First-principles data

According to B2GP-PLYP-D3(BJ)//ωB97X-D3(BJ), the gas-phase dissociation MoCl5(NHMe) → MoCl4(NHMe) + Cl (remark: not checked against measurements) has a bond dissociation energy at 0 K of 1.66 eV. According to PBE0-D3(BJ)//ωB97X-D3(BJ), the gas-phase dissociation GeH2(CO) → GeH2 + CO (remark: not checked against measurements) has a bond dissociation energy at 0 K of 0.92 eV. At the r²SCAN-D4//ωB97X-D3(BJ) level, RuF3(OH)(g) dissociating to RuF3(g) and OH(g) (remark: not checked against measurements; a ground state's spin is unsure) shows a bond dissociation energy at 0 K of 3.13 eV. At the PBE0-D3(BJ)//ωB97X-D3(BJ) level, the dissociation of ZrH$_2$F$_2$ into ZrHF$_2$ and H in the gas phase (remark: not checked against measurements) shows a bond dissociation energy at 0 K of 3.01 eV. According to PBE0-D3(BJ)//ωB97X-D3(BJ), the dissociation of NbF$_4$Cl into NbF$_3$Cl and F in the gas phase (remark: not checked against measurements) has a bond dissociation energy at 0 K of 4.99 eV. At the r²SCAN-D4//ωB97X-D3(BJ) level, the dissociation of SbFCl$_2$ into SbFCl and Cl in the gas phase (remark: not checked against measurements) shows a bond dissociation energy at 0 K of 3.52 eV. According to ωB97M-V//ωB97X-D3(BJ), the gas-phase dissociation ZnEtCl → ZnCl + C2H5 (remark: not checked against measurements) has a bond dissociation energy at 0 K of 2.95 eV. At the PBE0-D3(BJ)//ωB97X-D3(BJ) level, the gas-phase dissociation GeMeBr → GeBr + CH3 (remark: not checked against measurements) shows a bond dissociation energy at 0 K of 2.62 eV. At the r²SCAN-D4//ωB97X-D3(BJ) level, the gas-phase dissociation Fe(C2H4)(CO)3 → Fe(CO)3 + C2H4 (remark: not checked against measurements; a ground state's spin is unsure) shows a bond dissociation energy at 0 K of 1.31 eV. According to r²SCAN-D4//ωB97X-D3(BJ), the dissociation of CHF$_2$CH$_2$ into C$_2$H$_3$F and F in the gas phase (parent molecule: 2,2-difluoroethyl radical) (remark: not checked against measurements) has a bond dissociation energy at 0 K of 2.51 eV. At the ωB97M-V//ωB97X-D3(BJ) level, the gas-phase dissociation MnCp2 → MnCp + Cp (remark: not checked against measurements; a ground state's spin is unsure) shows a bond dissociation energy at 0 K of 3.05 eV. At the B2GP-PLYP-D3(BJ)//ωB97X-D3(BJ) level, the gas-phase dissociation Hdmae → (CH3)2NCH2CH2 + OH (parent molecule: 2-dimethylaminoethanol) (remark: not checked against measurements) shows a bond dissociation energy at 0 K of 3.97 eV. According to r²SCAN-D4//ωB97X-D3(BJ), the FCO + FCO dissociation channel of the isolated (COF)$_2$ molecule (parent molecule: oxalyl fluoride) (remark: not checked against measurements) has a bond dissociation energy at 0 K of 3.45 eV. According to PBE0-D3(BJ)//ωB97X-D3(BJ), the gas-phase dissociation Ru(PhEt)(dmbd) → Ru(dmbd) + PhEt (PhEt: ethylbenzene, dmbd: 2,3-dimethylbutadiene) (remark: not checked against measurements) has a bond dissociation energy at 0 K of 3.11 eV. According to r²SCAN-D4//ωB97X-D3(BJ), the gas-phase dissociation TeH(SiMe3) → Te(SiMe3) + H (remark: not checked against measurements) has a bond dissociation energy at 0 K of 2.70 eV. At the CCSD(T)//ωB97X-D3(BJ) level, the gas-phase dissociation ZrCl3(NHMe) → ZrCl3 + NHMe (remark: not checked against measurements) shows a bond dissociation energy at 0 K of 4.11 eV. At the r²SCAN-D4//ωB97X-D3(BJ) level, the gas-phase dissociation AsOBr3 → AsOBr2 + Br (remark: not checked against measurements) shows a bond dissociation energy at 0 K of 2.15 eV. According to CCSD(T)//ωB97X-D3(BJ), the dissociation of PHF into PH and F in the gas phase (remark: not checked against measurements) has a bond dissociation energy at 0 K of 4.63 eV. According to r²SCAN-D4//ωB97X-D3(BJ), the gas-phase dissociation CoMe(CO)2 → Co(CO)2 + CH3 (remark: not checked against measurements; the double hybrid and the other functionals disagree) has a bond dissociation energy at 0 K of 1.78 eV. At the r²SCAN-D4//ωB97X-D3(BJ) level, the dissociation of AsO(OH)$_2$ into As(OH)$_2$ and O in the gas phase (remark: not checked against measurements) shows a bond dissociation energy at 0 K of 3.81 eV. According to r²SCAN-D4//ωB97X-D3(BJ), the gas-phase dissociation CF3CHFCF3 → CF3CHF + CF3 (parent molecule: 1,1,1,2,3,3,3-heptafluoropropane) (remark: not checked against measurements) has a bond dissociation energy at 0 K of 3.60 eV. According to ωB97M-V//ωB97X-D3(BJ), gas-phase MoBr$_2$(CO)$_4$ fragmentation yielding MoBr$_2$(CO)$_3$ and CO (remark: not checked against measurements; a ground state's spin is unsure) has a bond dissociation energy at 0 K of 1.17 eV. At the CCSD(T)//ωB97X-D3(BJ) level, the gas-phase dissociation EtCOOH → CH3CHC(O)OH + H (parent molecule: propionic acid) (remark: not checked against measurements) shows a bond dissociation energy at 0 K of 3.98 eV. According to r²SCAN-D4//ωB97X-D3(BJ), the gas-phase dissociation MnO(OH) → MnO + OH (remark: not checked against measurements) has a bond dissociation energy at 0 K of 3.43 eV.